First-principles data

[r²SCAN+rVV10] AsSbSe₃ in Pnma, no. 62: phonon cutoff frequency = 241 cm^-1, frequency of the uppermost LO branch as q → 0 = 241 cm^-1, centroid of the phonon DOS = 121 cm^-1, Θ_D from the first moment of the phonon DOS = 232 K, largest gap in the vibrational density of states (VDOS) = 0 cm^-1, zero-point energy = 22.5 meV per atom